Simulation summary

compound, space group, case, functional, result
Ti4S5Te3, P3m1, -, MVS, electronic density of states near the Fermi level (within about 0.4 eV) 0.474 states/eV per atom
W2NbSi6, Fmmm, -, HISS, computed bandgap energy 0.0 eV
AuCuLiPSe4, I-4, "ε_[001] = +0.5%, uniaxial", DFT-HSE06, computed bandgap energy 1.4 eV
Fe2NbPdTi2, I4/mmm, -, MACE-MPA-0 (machine-learned potential), polycrystalline shear modulus in the Voigt-Reuss-Hill approximation 56.58 GPa; polycrystalline Young's modulus (Hill) 151.8 GPa; maximum phonon frequency at Γ (simulation cell) 316.1 cm^-1; mixing energy relative to Ti3Fe2Pd and Nb3Fe2Pd in the P4/mmm structure -8.444 meV per atom; isotropic Poisson ratio (VRH) 0.341; longitudinal wave velocity of the polycrystalline aggregate 5.466 km s⁻¹
Ba2Co2Zn, R-3m, -, HSEsol, electronic density of states near the Fermi level (within about 0.2 eV) 0.542 states/eV per atom; spin polarisation in the vicinity of the Fermi level 25.24 %; maximum local spin moment 1.934 μB
LaScSe2, P4/mmm, fixed YScSe2 cell, DFT-HSE06, computed bandgap energy 0.0 eV
Ni3W, Pm-3m, -, rev-vdW-DF2, average volume per atom 12 Å^3/atom
AlCu2S3SeTl, P1, -, DFT-HSE06, heat of formation -0.6 eV per atom